Computed values

r2SCAN run on VS2, sheet finished: E_vac − E_VBM = 6.28 eV
PBE run on InGaS2, sheet (remark: doubtful) finished: E_vac − E_VBM = 6.48 eV
PBE run on SnSb2Te4, 2D slab, in-plane strain: -1.2%, biaxial finished: E_vac − E_VBM = 4.78 eV
TPSS run on MoWS4, 2D slab, in-plane strain: +1.5%, biaxial finished: E_vac − E_VBM = 5.82 eV
PBEsol run on CdSnSe2, 2D slab (remark: doubtful) finished: E_vac − E_VBM = 5.45 eV
optB88-vdW run on Al2SeS, 2D slab, keeping the Ga2SeS lattice finished: E_vac − E_VBM = 6.23 eV
HSE06@PBE run on PbO, 2D slab, in-plane strain: +0.5%, biaxial finished: E_vac − E_VBM = 5.71 eV
PBE run on ZrHf2S3Se3, 2D slab finished: E_vac − E_VBM = 5.82 eV
PBE run on GeBi2Te4, 2D slab finished: E_vac − E_VBM = 5.21 eV
PBEsol run on AlCl3, 2D slab, in-plane strain: +2%, biaxial finished: E_vac − E_VBM = 7.97 eV
HSE06 run on GeSe, 2D slab, -2% in-plane uniaxial strain perpendicular to the shortest lattice vector finished: E_vac − E_VBM = 4.40 eV
r2SCAN run on Bi2STe2, 2D slab (remark: doubtful) finished: E_vac − E_VBM = 6.29 eV
PBE run on WPCl, 2D slab, in-plane strain: +1%, biaxial (remark: doubtful) finished: E_vac − E_VBM = 6.23 eV
rSCAN run on GaS, sheet, on the lattice of GaSe finished: E_vac − E_VBM = 6.27 eV
HSE06 run on MoSeTe, 2D slab (remark: doubtful) finished: E_vac − E_VBM = 5.14 eV
HSE06 run on GeS2, 2D slab, in-plane strain: -0.8%, biaxial finished: E_vac − E_VBM = 6.35 eV